Computed values

When N2 on Cd in MgO(001) at −1% strain is calculated with PBE-D3, the adsorbate–site distance is 3.26 Å and the VL shift is -0.068 eV.